Computed values

monoclinic Ag3GeF7 in Cm, No. 8 was studied in DFT (r2SCAN), where its r.m.s. amplitude of vibration of silver parallel to the a axis at 298 K equals 0.184 Å, its root-mean-square displacement of silver atoms along b at 298 K equals 0.185 Å, its square root of the c-axis mean-square displacement (MSD) of Ag at 298 K equals 0.157 Å, its r.m.s. amplitude of vibration of germanium parallel to the a axis at 298 K equals 0.132 Å, its root-mean-square displacement of germanium atoms along b at 298 K equals 0.122 Å and its square root of the c-axis mean-square displacement (MSD) of Ge at 298 K equals 0.133 Å. triclinic CuRuO5As in P-1, No. 2 was studied in DFT (r2SCAN), where its effective mass of holes at 9° to the c-axis equals 1.5 m0 and its effective mass of holes at 5° to the b-axis equals 14 m0. monoclinic SnIrY2 in P21/m, No. 11 was studied in DFT (r2SCAN), where its electric field gradient V_zz at Ir equals -38.0 ×10²¹ V/m², its iridium electric field gradient (EFG) asymmetry parameter equals 0.67, its magnitude of e²qQ/h at the Ir site equals 750 MHz and its max. NQR freq. (Ir) equals 402 MHz. orthorhombic ScCuSrTe3 in Cmcm, No. 63 was studied in GW (G₀W₀@r²SCAN), where its computed band gap E_g equals 1.24 eV. Within DFT (r2SCAN), orthorhombic IrSc4Ge8 in Pmm2, No. 25 is found to have an electric field gradient V_zz at Ir of 1.93 ×10²¹ V/m², an iridium electric field gradient (EFG) asymmetry parameter of 0.19, a magnitude of e²qQ/h at the Ir site of 38.0 MHz and a max. NQR freq. (Ir) of 19.1 MHz. Within DFT (r2SCAN), tetragonal HgCu2O4 in I41/amd, No. 141 is found to have a magnitude of e²qQ/h at the Hg site of 191 MHz and a max. NQR freq. (Hg) of 95.5 MHz. Ag4TeO5 in C2/c was studied in GW (G₀W₀@HSE06), where its computed direct band gap equals 1.67 eV. Within HSE06+SOC, rhombohedral In4CdP4S in R3m, No. 160 is found to have a 600 K thermoelectric power (TEP) without doping of -813 μV K⁻¹. BaAuSF in Cmme was studied in DFT (r2SCAN), where its magnitude of e²qQ/h at the Au site equals 566 MHz and its max. NQR freq. (Au) equals 303 MHz. Within r²SCAN+SOC, monoclinic IrNi2 in Cm, No. 8 is found to have a magnetocrystalline anisotropy constant of 7.75 MJ/m³, an anisotropy energy E_ani of 0.58 meV per magnetic atom, an anisotropy field of 26 T, a magnetic hardness parameter of 4.25 and a theoretical (BH)_max of 107 kJ/m³. tetragonal ZnAuMg2Sr in I4mm, No. 107 was studied in DFT (r2SCAN), where its electric field gradient V_zz at Au equals -14.8 ×10²¹ V/m², its gold electric field gradient (EFG) asymmetry parameter equals 0.00, its magnitude of e²qQ/h at the Au site equals 196 MHz and its max. NQR freq. (Au) equals 98.0 MHz. Within r²SCAN+rVV10, cubic SrTiO3 (100)/cubic InP (100) is found to have an ideal work of separation (W_sep) of 0.75 J/m2, a shortest interatomic distance across the interface of 2.07 Å and a dipole-induced potential shift at the interface of -1.66 eV. A boron dopant on a carbon site (B_C) in 6H-SiC (Wyckoff position 2b at (1/3, 2/3, 0.04), growth conditions that minimize the defect formation energy) was studied in r²SCAN with HSE06 band edges, where its ΔH_f (E_F = E_VBM + E_g/2) equals 1.48 eV. Within HSE06+SOC, conduction electrons in hexagonal AuCaP in P63/mmc, No. 194 is found to have a max. power factor/τ (T = 300 K) of 22 ×10¹⁰ W/(m K² s), a max. power factor/τ (T = 600 K) of 67 ×10¹⁰ W/(m K² s) and a max. power factor/τ (T = 900 K) of 110 ×10¹⁰ W/(m K² s). Within r²SCAN+rVV10, NpNCl in R-3m is found to have a magnitude of e²qQ/h at the Cl site of 1.48 MHz and a max. NQR freq. (Cl) of 0.742 MHz. Within DFT (r2SCAN), hexagonal AlTi3C2 in P63/mmc, No. 194 is found to have a lowest plasmon energy ħω_pl of 12.75 eV and a spectral extent of optical hyperbolicity of 0.00 eV.